{"compound": "fluorite-type CoSi2(111) surface", "space_group": "Fm-3m", "system": "film thickness 18.4 Å", "method": "SevenNet-0 (machine-learned potential)", "surface energy γ [J m⁻²]": 0.86}
{"compound": "LiAg2Cd(110) surface", "space_group": "P4/mmm", "system": "film thickness 9.1 Å", "method": "PET-MAD-S 1.6 (machine-learned potential)", "surface energy γ [J m⁻²]": 0.73}
{"compound": "AlSb(100) surface", "space_group": "Cmcm", "system": "film thickness 10.9 Å", "method": "DFT-LDA", "remark": "doubtful: it includes the strain energy of another functional's geometry", "surface energy γ [J m⁻²]": 0.58}
{"compound": "Ta(110) surface", "space_group": "Im-3m", "system": "film thickness 9.3 Å", "measured": "Ta (bcc, Im-3m): mean surface energy 2.9 J/m² (best value, extrapolated to 0 K)", "method": "MS2", "remark": "doubtful: it includes the strain energy of another functional's geometry", "surface energy γ [J m⁻²]": 2.66}
{"compound": "CoPdSi2(100) surface", "space_group": "P2_1", "system": "film thickness 9.2 Å", "method": "GGA-PBEsol", "surface energy γ [J m⁻²]": 1.12}
{"compound": "WAl5(10-10) surface", "space_group": "P6_322", "system": "film thickness 8.5 Å", "method": "r2SCAN meta-GGA", "surface energy γ [J m⁻²]": 2.22}
{"compound": "B3 MgO(110) surface", "system": "film thickness 4.9 Å", "measured": "MgO (Fm-3m): mean surface energy 1 J/m² (298 K)", "method": "AM05", "remark": "doubtful: it includes the strain energy of another functional's geometry", "surface energy γ [J m⁻²]": 1.45}
{"compound": "Li2Ga", "space_group": "Cmcm", "system": "(010) surface, 9.4 Å film", "method": "SCAN", "remark": "doubtful: it includes the strain energy of another functional's geometry", "surface energy γ [J m⁻²]": 1.26}
{"compound": "CuZn", "space_group": "R-3m", "system": "(10-10) surface, 3.8 Å film", "method": "SevenNet-l3i5 (machine-learned potential)", "surface energy γ [J m⁻²]": 1.09}
{"compound": "C54 TiSi2", "space_group": "Fddd", "system": "(001) surface, 8.5 Å film", "method": "MS2", "remark": "doubtful: it includes the strain energy of another functional's geometry", "surface energy γ [J m⁻²]": 2.15}
{"compound": "orthorhombic PdSn(100) surface", "system": "film thickness 6.2 Å", "method": "MACE-MPA-0 (machine-learned potential)", "surface energy γ [J m⁻²]": 0.94}
{"compound": "In3AlGaAs5(010) surface", "space_group": "Cm", "system": "film thickness 6.3 Å", "method": "r2SCAN+D3(BJ)-ATM", "remark": "doubtful: it includes the strain energy of another functional's geometry", "surface energy γ [J m⁻²]": 0.79}